Calculated properties

Compound; Space group; Case; Method; Result
orthorhombic PbSnO4; Pbcn, No. 60; (110) slab, on: anion; r2SCAN meta-GGA; adsorption energy of H on an anion -2.02 eV
cubic strontium pyrotantalate; Fd-3m, No. 227; -; r2SCAN+rVV10; formation energy -3.33 eV/atom
ErCoSi; P4/nmm; -; r2SCAN meta-GGA; "density 8.30 g/cm³; states at Fermi level 0.438 per eV per atom"
monoclinic MnPdSb4; P2/m, No. 10; -; r2SCAN meta-GGA; net magnetic moment 0.00 μB/atom